First-principles data

Formula; Space group; Method; Result
ordered Mg0.5Zn0.5Au; P4/mmm, No. 123; r2SCAN meta-GGA; "plasma frequency 8.82 eV; rms Fermi velocity 14.1 ×10⁵ m/s; resistivity times mean free path 9.13 ×10⁻¹⁶ Ω m²; lowest plasma frequency 8.72 eV; highest plasma frequency 8.87 eV; resistivity times mean free path along best axis 8.98 ×10⁻¹⁶ Ω m²"
calcium silver aluminum silicide (Ca3AgAl3Si2); P-62m, No. 189; r2SCAN meta-GGA; bulk modulus 67 GPa
Mg2TiIn4; I4/mmm; r2SCAN meta-GGA; "quadrupole coupling size (Ti) 2.33 MHz; highest NQR line (Ti) 0.500 MHz; field gradient Vzz (In) -14.0 ×10²¹ V/m²; field gradient's asymmetry (In) 0.74; quadrupole coupling size (In) 261 MHz; highest NQR line (In) 41.5 MHz"
Ti2CrPd; P4/mmm; r2SCAN meta-GGA; "resistivity times mean free path along worst axis 19.9 ×10⁻¹⁶ Ω m²; spin polarisation of current -13 %"
Ca-Ti-Nb-Ir compound CaTiNbIr2; I-4m2, No. 119; r2SCAN meta-GGA; "mean Bader charge (Ca) 1.41 e; mean Bader charge (Ti) 1.41 e; mean Bader charge (Nb) 1.13 e; mean Bader charge (Ir) -1.98 e"
barium iron antimonide (BaFe4Sb12); Im-3, No. 204; r2SCAN meta-GGA; "electrons per atom (filled shells, Ba 5p) 6.0; band centre from the Fermi level (filled shells, Ba 5p) -13.92 eV; electrons per atom (filled shells, Fe 3d) 7.0; band centre from the Fermi level (filled shells, Fe 3d) -1.75 eV; electrons per atom (filled shells, Sb 5s) 1.7; band centre from the Fermi level (filled shells, Sb 5s) -9.37 eV"
strontium nickel ruthenium boride (SrNiRuB2); I-4m2, No. 119; r2SCAN meta-GGA; "unscreened plasma energy of free electrons 1.73 eV; least unscreened plasma energy over polarisations 1.17 eV; lowest plasmon 12.96 eV; sunlight absorbed by an opaque piece 53 %; daylight through a 10 nm film 36 %; width of hyperbolic range 0.00 eV"
Ti-Ga-Al compound Ti3Ga2Al; Cmmm, No. 65; r2SCAN meta-GGA; "absorption of a small sphere in water (400 to 700 nm) 15 μm²/μm³; absorption of a small sphere in water (700 to 1350 nm) 6.7 μm²/μm³"